{"formula": "Sr3Mn2O7", "sg": "I4/mmm", "xc": "r2SCAN+U", "crystallographic density Dx [g/cc]": 5.56}
{"formula": "Tl2HfF6", "sg": "C2/c, #15", "xc": "r2SCAN+rVV10", "crystallographic density Dx [g/cc]": 8.43, "decomposition energy ΔEd (compound minus competing phases) [meV per atom]": -25, "cohesive energy of the solid [eV atom⁻¹]": 5.06}
{"formula": "monoclinic HfO2", "sg": "P2_1/c, #14", "xc": "r2SCAN", "crystallographic density Dx [g/cc]": 10.14, "decomposition energy ΔEd (compound minus competing phases) [meV per atom]": -394, "cohesive energy of the solid [eV atom⁻¹]": 7.85, "measured": "density = 10.3 g/cm³ (monoclinic, powder), cohesive energy = 7.81 eV per atom (monoclinic, atomization enthalpy at 298 K, thermochemical cycle)"}
{"formula": "Ti4FeGeSb2", "sg": "I4/mcm, #140", "xc": "r2SCAN", "crystallographic density Dx [g/cc]": 6.91, "decomposition energy ΔEd (compound minus competing phases) [meV per atom]": 21, "cohesive energy of the solid [eV atom⁻¹]": 4.59, "density of states at the Fermi level [per eV per atom]": 0.52}
{"formula": "CaFeB", "sg": "P4/nmm, #129", "xc": "r2SCAN+rVV10", "crystallographic density Dx [g/cc]": 3.36, "decomposition energy ΔEd (compound minus competing phases) [meV per atom]": 90, "cohesive energy of the solid [eV atom⁻¹]": 4.62, "density of states at the Fermi level [per eV per atom]": 0.56}
{"formula": "ScCuGe", "sg": "P6_3mc, #186", "xc": "r2SCAN", "crystallographic density Dx [g/cc]": 6.15, "decomposition energy ΔEd (compound minus competing phases) [meV per atom]": -63, "cohesive energy of the solid [eV atom⁻¹]": 4.64, "density of states at the Fermi level [per eV per atom]": 0.12}
{"formula": "LiNiF4", "sg": "I41md", "xc": "r2SCAN+U", "crystallographic density Dx [g/cc]": 3.85, "decomposition energy ΔEd (compound minus competing phases) [meV per atom]": 13}
{"formula": "Eu2CoSi2O7", "sg": "P-42_1m, #113", "xc": "r2SCAN+U", "crystallographic density Dx [g/cc]": 5.34, "decomposition energy ΔEd (compound minus competing phases) [meV per atom]": 59}
{"formula": "Li2(BF4)F", "sg": "I4_1/amd, #141", "xc": "r2SCAN", "crystallographic density Dx [g/cc]": 2.51, "decomposition energy ΔEd (compound minus competing phases) [meV per atom]": 29, "cohesive energy of the solid [eV atom⁻¹]": 4.86}
{"formula": "MnInO3", "sg": "R3, #146", "xc": "r2SCAN+U", "crystallographic density Dx [g/cc]": 6.36, "decomposition energy ΔEd (compound minus competing phases) [meV per atom]": 48}
{"formula": "Pt6Al3Si", "sg": "Pmn21", "case": "no spin", "xc": "PBE", "crystallographic density Dx [g/cc]": 14.22, "cohesive energy of the solid [eV atom⁻¹]": 5.62, "density of states at the Fermi level [per eV per atom]": 0.37}
{"formula": "Zr2AlGe2", "sg": "Pmmn", "xc": "r2SCAN", "crystallographic density Dx [g/cc]": 6.37, "decomposition energy ΔEd (compound minus competing phases) [meV per atom]": 50, "cohesive energy of the solid [eV atom⁻¹]": 5.23, "density of states at the Fermi level [per eV per atom]": 0.41}
{"formula": "TiMn5Ga3Sn", "sg": "Pm, #6", "xc": "r2SCAN+rVV10", "crystallographic density Dx [g/cc]": 7.14, "cohesive energy of the solid [eV atom⁻¹]": 3.67, "density of states at the Fermi level [per eV per atom]": 0.54}
{"formula": "Tm2TeO6", "sg": "P-31m", "xc": "r2SCAN+rVV10", "crystallographic density Dx [g/cc]": 7.11, "decomposition energy ΔEd (compound minus competing phases) [meV per atom]": 325}
{"formula": "Hf5GaSb2", "sg": "I4/mcm, #140", "xc": "PBE", "crystallographic density Dx [g/cc]": 12.00, "decomposition energy ΔEd (compound minus competing phases) [meV per atom]": -64, "cohesive energy of the solid [eV atom⁻¹]": 5.53, "density of states at the Fermi level [per eV per atom]": 0.51}
{"formula": "NbBO4", "sg": "I4_1/a, #88", "xc": "r2SCAN", "crystallographic density Dx [g/cc]": 5.68, "decomposition energy ΔEd (compound minus competing phases) [meV per atom]": 196, "cohesive energy of the solid [eV atom⁻¹]": 6.60, "measured": "NbBO4 (zircon type, I41/amd): density = 5.27 g/cm³ (X-ray density)"}
{"formula": "Mg2ZnP2", "sg": "P3m1, #156", "xc": "LAK", "crystallographic density Dx [g/cc]": 3.16}
{"formula": "Mn7ThO12", "sg": "Im-3, #204", "xc": "r2SCAN", "crystallographic density Dx [g/cc]": 6.38, "cohesive energy of the solid [eV atom⁻¹]": 5.48, "density of states at the Fermi level [per eV per atom]": 0.18}
{"formula": "SrCd2I6", "sg": "P-3m1, #164", "xc": "r2SCAN", "crystallographic density Dx [g/cc]": 4.83, "decomposition energy ΔEd (compound minus competing phases) [meV per atom]": 26, "cohesive energy of the solid [eV atom⁻¹]": 2.39}
{"formula": "Co3Al3Si4", "sg": "Im-3m, #229", "xc": "r2SCAN", "crystallographic density Dx [g/cc]": 4.73, "decomposition energy ΔEd (compound minus competing phases) [meV per atom]": 41, "cohesive energy of the solid [eV atom⁻¹]": 4.71, "density of states at the Fermi level [per eV per atom]": 0.27}
{"formula": "NaMo2O4", "sg": "Pnma", "xc": "r2SCAN+rVV10", "crystallographic density Dx [g/cc]": 6.42, "decomposition energy ΔEd (compound minus competing phases) [meV per atom]": 52, "cohesive energy of the solid [eV atom⁻¹]": 5.54, "density of states at the Fermi level [per eV per atom]": 0.07}
{"formula": "TcOF2", "sg": "Cmc2_1, #36", "xc": "r2SCAN+rVV10", "crystallographic density Dx [g/cc]": 5.23, "decomposition energy ΔEd (compound minus competing phases) [meV per atom]": 51, "cohesive energy of the solid [eV atom⁻¹]": 4.90}
{"formula": "Si5N2S2Cl10", "sg": "P1, #1", "xc": "r2SCAN+D4", "crystallographic density Dx [g/cc]": 1.95, "decomposition energy ΔEd (compound minus competing phases) [meV per atom]": 58}
{"formula": "BaSrTi2O6", "sg": "R3m, #160", "xc": "r2SCAN", "crystallographic density Dx [g/cc]": 5.54, "decomposition energy ΔEd (compound minus competing phases) [meV per atom]": 9, "cohesive energy of the solid [eV atom⁻¹]": 6.45}